Computed values

| Formula | Symmetry | System | Functional | Electron affinity [eV] |
|---|---|---|---|---|
| ordered CdGe0.5Si0.5As2(001) slab | No. 82 | terminated by a half layer of CdGe, with 2 As beneath, from the bulk band edges | r2SCAN+rVV10 | 4.21 |
| Ba5B4O10F2(10-1) slab | No. 15 | Ba-terminated, with O beneath, from the bulk band edges | r²SCAN | -0.44 |
| CuAs2 | P21/c | (100) surface, ending in Cu over As, from the bulk band edges | r²SCAN | 3.70 |
| Sc2(SO4)3 | R-3c | (01-12) surface, ending in O over SO2, from the bulk band edges | HSE06 | 3.05 |